DFT results

crystal  space group  system  functional  remark  result  measured
InTe (indium(II) telluride)  -  two-dimensional crystal  HSEsol  -  electron affinity χ 3.60 eV  -
V  Im-3m  (110) surface, 16.7 Å film  DFT-PBE  doubtful: it includes the strain energy of another functional's geometry  γ<sub>surf</sub> 2.45 J/m²  V (bcc, Im-3m): mean surface energy 2.5 J/m²
BiSbSeTe<sub>2</sub>  #8  As<sub>Se</sub> center (3-fold site), 1 of 6 replaced  r2SCAN+D3(BJ)  doubtful: the moment doesn't fit the electron count, so bands are partly filled on this k-mesh  calculated largest E<sub>g</sub> near the Fermi energy 0.474 eV; calculated occupied-unoccupied gap 0.000 eV  -
K<sub>2</sub>TaSbO<sub>6</sub>  #123  N<sub>O</sub> center (next to 2 Ta), doped with 16.7% nitrogen  DFT (LDA)  -  net magnetic moment of the simulation cell (spin only) 0.998 μ_B; max. atomic spin moment m<sub>s</sub> 0.282 μ_B  -